Simulation summary

According to PBEsol, with the gap widened to HSE06's, cubic GeSi<sub>4</sub>S<sub>6</sub> (F-43m, #216) (carriers: both) has an optical dielectric constant ε<sub>∞</sub> with the gap opened to match HSE06 of 4.8 and a static dielectric constant with the band gap corrected to the HSE06 value of 6.1. According to PBEsol, with the gap widened to HSE06's, KRhTe2 (R-3m) (carriers: electrons) has an optical dielectric constant ε<sub>∞</sub> with the gap opened to match HSE06 of 13.3 and a static dielectric constant with the band gap corrected to the HSE06 value of 15.4. According to PBEsol, with the gap widened to HSE06's, LiAl3GeSb2 (Imm2) (carriers: holes) has an optical dielectric constant ε<sub>∞</sub> with the gap opened to match HSE06 of 11.9 and a static dielectric constant with the band gap corrected to the HSE06 value of 14.0. At the PBEsol, with the gap widened to HSE06's level, cubic beryllium telluride (BeTe) (F-43m, #216) shows an optical dielectric constant ε<sub>∞</sub> with the gap opened to match HSE06 of 6.7 and a static dielectric constant with the band gap corrected to the HSE06 value of 7.9. According to PBEsol, with the gap widened to HSE06's, rhombohedral SrSnN<sub>2</sub> (R-3m, #166) (carriers: electrons) has an optical dielectric constant ε<sub>∞</sub> with the gap opened to match HSE06 of 6.8 and a static dielectric constant with the band gap corrected to the HSE06 value of 24.5. According to PBEsol, with the gap widened to HSE06's, MgGa2SnN4 (I-42m) has an optical dielectric constant ε<sub>∞</sub> with the gap opened to match HSE06 of 5.5 and a static dielectric constant with the band gap corrected to the HSE06 value of 10.0.